Calculations on tetragonal Ru2MoTi3 (space group P4/mmm) with HSE06 yield a lowest q = 0 optical phonon frequency ν_opt (minus sign if imaginary) of 107.2 cm-1. Calculations on MoNi4 (space group I4/m) (+3% biaxial strain in the (001) plane, other dimensions held) with PBEsol yield a lowest q = 0 optical phonon frequency ν_opt (minus sign if imaginary) of 186.9 cm-1. Calculations on orthorhombic GaAl3As3Bi (space group Pmm2) with r2SCAN yield a lowest q = 0 optical phonon frequency ν_opt (minus sign if imaginary) of 50.49 cm-1, a lattice thermal conductivity (κ_xx + κ_yy + κ_zz)/3 at 300 K of 21.40 W/mK and an average κ_L at 300 K (isotopically pure) of 21.57 W/mK. With PBEsol, we obtain for tetragonal ordered InP0.6Sb0.4 (space group I-4m2) a lowest q = 0 optical phonon frequency ν_opt (minus sign if imaginary) of 30.38 cm-1, a lattice thermal conductivity (κ_xx + κ_yy + κ_zz)/3 at 300 K of 7.909 W/mK, a κ_ph(300 K) perpendicular to the c axis of 9.546 W/mK and an average κ_L at 300 K (isotopically pure) of 7.934 W/mK.